[transition-state theory on r²SCAN+rVV10] isolated Zn adatom at the A step of stepped Al(111) (square microfacet) (remark: this method missed its lab check on barriers; the prefactor is assumed, and may be tenfold off; only a scale, as the barrier is under 3 kT): exchange rate per path for step descent at 25 °C = 9.6e+11 s⁻¹, exchange rate per path for step descent at 100 °C = 1e+12 s⁻¹, exchange rate per path for step descent at 250 °C = 1.2e+12 s⁻¹, exchange rate per path for step descent at 400 °C = 1.2e+12 s⁻¹
[transition-state theory on r²SCAN+rVV10] a single Co adatom at a close-packed step of Ir(100) (remark: this method missed its lab check on barriers; the prefactor is assumed, and may be tenfold off): exchange rate per path for step descent at 25 °C = 2.2e-16 s⁻¹, exchange rate per path for step descent at 100 °C = 1.1e-10 s⁻¹, exchange rate per path for step descent at 250 °C = 0.00035 s⁻¹, exchange rate per path for step descent at 400 °C = 1.4 s⁻¹
[transition-state theory on PBEsol] single Ni atom adsorbed at a close-packed step of Nb(110) (remark: the same calculation in r2SCAN+rVV10 missed its lab check on barriers; the prefactor is assumed, and may be tenfold off): exchange rate per path for step descent at 25 °C = 4100 s⁻¹, exchange rate per path for step descent at 100 °C = 220000 s⁻¹, exchange rate per path for step descent at 250 °C = 2.1e+07 s⁻¹, exchange rate per path for step descent at 400 °C = 2.6e+08 s⁻¹
[transition-state theory on PBEsol with r²SCAN+rVV10's prefactor] Zn/Au(111) (single adatom, B step, triangular microfacet) (remark: the same calculation in r2SCAN+rVV10 missed its lab check on barriers; the prefactor is assumed, and may be tenfold off): exchange rate per path for step descent at 25 °C = 2.2e+09 s⁻¹, exchange rate per path for step descent at 100 °C = 8.6e+09 s⁻¹, exchange rate per path for step descent at 250 °C = 4.1e+10 s⁻¹